First-principles data

rhombohedral Ag2TcI6 [R-3, no. 148], neutral Ag monovacancy, 36-atom cell
functional: DFT-HSE06
D(E) averaged from about 0.4 eV below to about 0.4 eV above EF: 0.648 states/eV per atom